DFT results

Compound & Case & Functional & Remark & log10 k_des(200 °C) in s⁻¹ & log10 k_des(300 °C) in s⁻¹ & log10 k_des(400 °C) in s⁻¹ \\
\hline
SiClI3* on the Si-terminated hexagonal MoSi2(10-11) surface & - & detailed balance with unit sticking on rev-vdW-DF2 & this method missed its lab check on binding energies & 10.4 & 11.6 & 12.3 \\
SiF4 adspecies on the Si termination of C54 TiSi2(111) & - & detailed balance with unit sticking on optB88-vdW//rev-vdW-DF2 & the same calculation in rev-vdW-DF2 missed its lab check on binding energies & 12.5 & 12.8 & 13.0 \\
CH3C(O)NCH2 on the (10-15) surface of ruthenium & - & detailed balance with unit sticking on optB88-vdW//rev-vdW-DF2 & the same calculation in rev-vdW-DF2 missed its lab check on binding energies & -15.1 & -9.3 & -5.2 \\
SiO on the (110) surface of molybdenum & - & detailed balance with unit sticking on RPBE//rev-vdW-DF2 & the same calculation in rev-vdW-DF2 missed its lab check on binding energies & -11.7 & -6.8 & -3.4 \\
cod adsorbed on Si-terminated PtSi(011) (axes b < a < c) & cod: 1,5-cyclooctadiene & detailed balance with unit sticking on optB88-vdW//rev-vdW-DF2 & the same calculation in rev-vdW-DF2 missed its lab check on binding energies & -2.1 & 1.5 & 3.9 \\
SiCl2 adsorbed on Rh(111) & - & detailed balance with unit sticking on RPBE//rev-vdW-DF2 & the same calculation in rev-vdW-DF2 missed its lab check on binding energies & -9.1 & -4.6 & -1.5 \\
Al/Co-terminated CoAl(110) with adsorbed Co(CO)3(NO) & - & detailed balance with unit sticking on rev-vdW-DF2 & this method missed its lab check on binding energies; some starts fell apart, so it may be short-lived & -11.6 & -6.4 & -2.8 \\
atomic Zn adsorbed on Ir(111) & - & detailed balance with unit sticking on RPBE//rev-vdW-DF2 & the same calculation in rev-vdW-DF2 missed its lab check on binding energies & 0.9 & 3.2 & 4.8 \\
BHCl2 on the (111) surface of nickel & - & detailed balance with unit sticking on r2SCAN+rVV10//rev-vdW-DF2 & the same calculation in rev-vdW-DF2 missed its lab check on binding energies & -3.1 & 0.4 & 2.7 \\
H2O on Ni-terminated delta-Ni2Si(100) (axes b < a < c) & - & detailed balance with unit sticking on optB88-vdW//rev-vdW-DF2 & the same calculation in rev-vdW-DF2 missed its lab check on binding energies & 8.6 & 9.6 & 10.2 \\
HCl adsorbed on Al/Ir-terminated IrAl(110) & - & detailed balance with unit sticking on rev-vdW-DF2 & this method missed its lab check on binding energies & 11.4 & 11.8 & 12.1 \\